{"compound": "amorphous Ta₂O₅ with 4.7 OH/nm²", "system": "reaction O-H* + Mo(MeCp)(CO)2(NO) → O-Mo(CO)2(NO)* + MeCpH (Mo(MeCp)(CO)2(NO) = dicarbonyl(methylcyclopentadienyl)(nitrosyl)molybdenum), slab cell with a surface area of 1.27 nm²", "method": "r2SCAN+rVV10", "remark": "this method missed its lab check on barriers; one patch of a glass that a learned potential made; the slab has a lower form", "reaction barrier from the adsorbed state [eV]": 1.28, "transition-state energy relative to the separated reactants [eV]": -0.02}
{"compound": "amorphous InGaZnO₄ with 6.9 OH/nm²", "system": "reaction O-H* + MoOCl4 → O-MoOCl3* + HCl, slab cell with a surface area of 1.16 nm²", "method": "HSE06-D3(BJ)//r2SCAN+rVV10", "remark": "r2SCAN+rVV10 missed its lab check on barriers; a higher saddle may lie on the way; an unconfirmed saddle; includes a rearrangement of the surface; one patch of a glass that a learned potential made; the adsorbed molecule has a nearly broken bond; the slab has a lower form", "reaction barrier from the adsorbed state [eV]": 1.84}
{"compound": "amorphous HfO2 with 6.7 OH per nm²", "system": "reaction O-H* + Mo(NtBu)2(NMe2)2 → O-Mo(NtBu)(NHtBu)(NMe2)2* (Mo(NtBu)2(NMe2)2 = bis(tert-butylimido)bis(dimethylamido)molybdenum), 2.39 nm² cell", "method": "HSE06-D3(BJ)//r2SCAN+rVV10", "remark": "r2SCAN+rVV10 missed its lab check on barriers; one patch of a glass that a learned potential made", "reaction barrier from the adsorbed state [eV]": 0.56, "transition-state energy relative to the separated reactants [eV]": -1.25}
{"compound": "disordered RuO2 layer on Ru(0001), with 3.8 OH per nm² (a model of ruthenium's native oxide)", "system": "reaction HfCpCl3 → Hf(C5H5)Cl2* + Cl* (HfCpCl3 = trichloro(cyclopentadienyl)hafnium), 1.57 nm² cell", "method": "r2SCAN+rVV10", "remark": "this method missed its lab check on barriers; a structure isn't fully relaxed; an unconfirmed saddle; includes a change of the surface's moments; one patch of a glass that a learned potential made", "reaction barrier from the adsorbed state [eV]": 0.56}